gaseous TiCl3(NEtMe), name: trichloro(ethylmethylamido)titanium
functional: binary-encounter-Bethe (BEB) theory on G0W0 levels//ωB97X-D3(BJ)
remark: not checked against measurements
total electron-impact ionization cross section at 70 eV: 24.6 Å²
total electron-impact ionization cross section at 100 eV: 23.9 Å²
total electron-impact ionization cross section at 200 eV: 18.8 Å²
total electron-impact ionization cross section at 500 eV: 10.9 Å²
total electron-impact ionization cross section at 1000 eV: 6.61 Å²

CF3C(O)O adsorbed on Ir(111) precovered with 5.8 O per nm², 1.03 nm² cell
functional: RPBE//rev-vdW-DF2
remark: the same calculation in rev-vdW-DF2 missed its lab check on clean surfaces
formation energy (against H2O(g), CH4(g), HF(g) and H2(g)): 5.35 eV
change in adsorption energy from the clean surface (positive if weaker): 0.10 eV

cubic Mo₃Al (Pm3̄n), Sc diffusing by the vacancy mechanism, on the Mo sublattice, in a pair with one Mo vacancy
functional: DFT (r2SCAN)
remark: not checked against measurements
solute-vacancy binding energy (positive if they attract): 0.79 eV

RuO4 adsorbed on bare Ti(0001), coverage 0.84 per nm², intact
functional: r2SCAN+rVV10
remark: partly dissociated, with a bond stretched by over 18%; the slab's magnetism is unchecked; the slab's magnetism is probably much exaggerated; at best metastable, as a reacted form is lower in r2SCAN+rVV10
work function change on adsorption: 0.52 eV
magnitude of the adsorbate's Hirshfeld spin moment: 0.07 μB